Calculations on Sr3Mg2Al4 (C2/m) with r²SCAN (remark: doubtful: it includes the strain energy of another functional's geometry) yield an E_f of -0.16 eV/atom.

With rev-vdW-DF2, we obtain for Si3GeS8 (I-42m) an E_f of -0.63 eV/atom.

With GGA-PBEsol, we obtain for Sr2NbO4 (I4/mmm) an E_f of -2.88 eV/atom.

Calculations on PtCoCu2Al4 (I4/mmm) with HSE (remark: doubtful: it includes the strain energy of another functional's geometry) yield an E_f of -0.47 eV/atom.